Computed values

Calculations on the aqueous species Ga(N2H5)(OH)(H2O)4³⁺ (octahedral, singlet, ligand bound by 1 amine N, protonated at amine N; ligand, in any protonation state: hydrazine) with ωB97M-V/SMD//B3LYP-D4 with no outer waters yield a Wiberg bond order from Ga to the ligand's amine N of 0.35, a Wiberg bond order from Ga to hydroxide of 0.63, a lowest Wiberg bond order from Ga to water of 0.37 and a highest Wiberg bond order from Ga to water of 0.39.
Calculations on the aqueous species Ga(C3H10N2)(H2O)4³⁺ (octahedral, singlet, ligand bound by 2 amine N; ligand, in any protonation state: 1,3-diaminopropane) with ωB97M-V/SMD//B3LYP-D4 with no outer waters yield a Wiberg bond order from Ga to the ligand's amine N of 0.48 and a Wiberg bond order from Ga to water of 0.38.